First-principles data

Calculations on gaseous MnO(OH)2 (name: dihydroxooxomanganese) with r2SCAN-D4//ωB97X-D3(BJ) (remark: not checked against measurements) yield a vertical ionization energy of 9.58 eV, an adiabatic electron affinity of 1.80 eV and an anion vertical detachment energy of 2.70 eV.